Computed values

| Formula | Symmetry | Theory | Remark | Calculated minimum direct energy gap [eV] |
|---|---|---|---|---|
| CdTiBi2 | R3m | LAK | - | 0.668 |
| ordered K0.5Li0.5NbO3 | R3 | vdW-DF-C09 | - | 2.546 |
| R-phase BiFeO3 | - | GGA-PBE | doubtful | 1.150 |
| AlBN2 | P3m1 | HSE06 hybrid DFT | - | 6.482 |